DFT results

ZrSnO4 (Cmmm, orthorhombic), 1/1 superlattice
functional: rMGGAC
calculated band gap Eg: 3.13 eV

Cs6OPo2 (P-3m1, trigonal)
functional: DD-r²SCANH
calculated band gap Eg: 3.03 eV